Formula  Symmetry  Method  Calculated energy gap [eV]
ordered Ta₀.₅Nb₀.₅Ru₂Rh  P4/mmm  HSE06  0.0